* LaNiPtSn2 [P4/nmm]: DFT-r2SCAN unscreened Drude plasma energy 4.64 eV, minimum unscreened ħω_p over polarizations 4.13 eV, energy of the lowest plasmon mode 13.11 eV, quasi-static Q_LSPR (−ε1/ε2) at 633 nm 0.28, total solar absorptance of an opaque surface 44 %, fraction of daylight transmitted by a 10-nm-thick film 37 %
* Ba2RhO3F [P4/nmm]: DFT-HSE06 calculated smallest direct band-gap energy Eg,dir 2.16 eV, calculated fundamental gap including spin–orbit effects 1.56 eV
* C₆H₆BrFeNO₃S₂ [P2₁/c, no. 14]: r2SCAN+rVV10 electron occupation of the 4p subshell per bromine atom 5.5, band center ε_4p − E_VBM of occupied Br states -1.30 eV
* AgF₆NiSr [P2₁/c, no. 14]: r2SCAN+U saturation magnetic polarisation Js 0.094 T
* CuGe₃Y₃ [C2/m, no. 12]: DFT-r2SCAN 450 nm reflectance 45 %, 550 nm reflectance 47 %, 633 nm reflectance 47 %, 650 nm reflectance 47 %
* Cu₃MnS₂Se₂ [Cmm2, no. 35]: DFT-r2SCAN formation energy per atom -0.41 eV/atom
* Ir₂TcW [Cmcm, no. 63]: DFT-r2SCAN Re(ε) at 633 nm 18, imaginary part of the dielectric function at 633 nm 30
* PdS₃Si [C2/m, no. 12]: r2SCAN+rVV10 average electron effective mass 0.66 m_e
* LiFeF5 [C2/c]: r2SCAN+U conduction-band density-of-states effective mass 7.8 m_e, effective density of states for electrons at room temperature 5.5e+20 cm⁻³, energy offset of the next same-spin conduction band 0.00 eV, hole effective mass mp* 4.4 m_e, mh* (DOS) 11 m_e, effective density of states in the valence band at room temperature 9.6e+20 cm⁻³
* C20H13I [R-3]: r2SCAN+rVV10 shifted to the HSE06 gap direct optical absorption onset E_onset at 1 μm⁻¹ 4.70 eV, calculated absorption onset energy minus bandgap 0.73 eV, direct optical absorption onset E_onset at 10 μm⁻¹ 4.77 eV, 589 nm absorption coefficient due to k-conserving transitions 0.00 per μm, ideal solar conversion efficiency of a 0.5 micron thick PV cell without phonon-assisted absorption 0.0 %
* Au2Al2Bi [I4/mmm]: DFT-r2SCAN electric field gradient (EFG) Vzz at aluminum nuclei 0.15 ×10²¹ V/m², asymmetry parameter η of the Al EFG tensor 0.00, abs(CQ) for Al 0.515 MHz, highest NQR transition frequency for Al 0.155 MHz, electric field gradient (EFG) Vzz at bismuth nuclei -11.3 ×10²¹ V/m², asymmetry parameter η of the Bi EFG tensor 0.00
* ScTi2TaN4 [P2/m]: DFT-r2SCAN abs(CQ) for Ta 351 MHz, highest NQR transition frequency for Ta 73.8 MHz
* BiIn [Immm, no. 71]: r2SCAN+rVV10 σ_abs/V for a small spherical nanoparticle in water at λ = 400–700 nm 6.4 μm²/μm³, σ_abs/V for a small spherical nanoparticle in water at λ = 700–1350 nm 2.9 μm²/μm³
* Au₆CuIn [Amm2, no. 38]: DFT-r2SCAN unscreened Drude plasma energy 7.35 eV, minimum unscreened ħω_p over polarizations 7.15 eV, quasi-static Q_LSPR (−ε1/ε2) at 633 nm 1.5, total solar absorptance of an opaque surface 21 %, fraction of daylight transmitted by a 10-nm-thick film 40 %, hyperbolic bandwidth 0.00 eV
* Ho5ErN6 [C2/m]: DFT-r2SCAN formation energy per atom -2.05 eV/atom
* Fe₅RhTi₆ [Cmmm, no. 65]: DFT-r2SCAN mean Bader charge on titanium atoms 1.29 e, mean Bader charge on iron atoms -1.19 e, mean Bader charge on rhodium atoms -1.79 e
* Cd₂K₂S₂Se [C2/m, no. 12]: r2SCAN+rVV10 electron occupation of the 3p subshell per sulfur atom 5.2, band center ε_3p − E_VBM of occupied S states -2.41 eV
* Cl₄H₃Rb [R-3c, no. 167]: r2SCAN shifted to the HSE06 gap long-wavelength index of refraction 1.57, ε∞ 2.47, index of refraction n for 589 nm light 1.59, long-wavelength refractive-index anisotropy 0.116, birefringence (λ = 589 nm) 0.123, V-number 49
* Au₈Cu₂Hf [C2/m, no. 12]: DFT-r2SCAN avg. Im ε_inter for λ from 800 to 2500 nm 48
* AcNpO₆Sc [P-31c, no. 163]: DFT-r2SCAN conduction-band density-of-states effective mass 21 m_e, effective density of states for electrons at room temperature 2.4e+21 cm⁻³, energy offset of the next same-spin conduction band 0.00 eV, spin splitting between the conduction band edges 0.08 eV, mh* (DOS) 17 m_e, effective density of states in the valence band at room temperature 1.8e+21 cm⁻³
* Pb₃SnSr₄Te₈ [R-3m, no. 166]: r2SCAN+rVV10 average volume per atom 35.6 Å³/atom
* BaCo2Ge2 [Fddd]: DFT-r2SCAN (remark: metallic, and in good metals electrons carry most of the heat) ratio of bulk modulus to shear modulus 2.27, vl 4.23 km s⁻¹, transverse speed of sound 2.23 km s⁻¹, vm 2.49 km s⁻¹, Debye temperature 275 K, minimum lattice thermal conductivity κ_min 0.66 W/(m·K)
* YSn3 [Cmcm]: DFT-r2SCAN mean Bader charge on yttrium atoms 1.55 e, mean Bader charge on tin atoms -0.52 e
* PSe₃Y₄ [Cmmm, no. 65]: DFT-r2SCAN 450 nm reflectance 14 %, 550 nm reflectance 20 %, 633 nm reflectance 50 %, 650 nm reflectance 54 %